HfZrNiCo (F-43m, no. 216) | r²SCAN (remark: doubtful: a missing or small moment may come from starting with too little spin, or none) | formation energy -0.3 eV/atom
PbGeSe₂ (R-3m, no. 166) | r²SCAN | computed VBM–CBM gap 0.3 eV